Formula & Space group & Case & Functional & Remark & Result \\
\hline
rutile SnO2 & P42/mnm & Ga on Sn's site next to Ga on Sn's site, in its lowest form at each charge & DFT (r2SCAN) & the supercell may bias an open shell's anisotropy; not checked against measurements & P$_{min}$ (q = -1, E$_F$ at VBM), lowest principal value of the elastic dipole tensor P$_{ij}$ (P > 0 for expansion) -15.8 eV; middle principal elastic dipole moment at charge -1, Fermi level at VBM (sign convention: positive expands the crystal) -12.3 eV; largest elastic dipole eigenvalue at charge -1, Fermi energy at the valence-band maximum (positive if the lattice expands) -6.1 eV \\
3C-SiC & - & interstitial sulfur atom (S$_{i}$), in the lowest form on its migration path & DFT (PBEsol) & depends on the cell's size; not checked against measurements & lowest principal value of the force dipole tensor at defect charge q = 0 (positive when it dilates the crystal) 8.5 eV; P$_2$ (q = 0), elastic dipole tensor eigenvalue with P$_1$ ≤ P$_2$ ≤ P$_3$ (positive for expansion) 15.3 eV; maximum eigenvalue of the elastic dipole tensor P$_{ij}$ for q = 0 (positive = expansive) 48.6 eV \\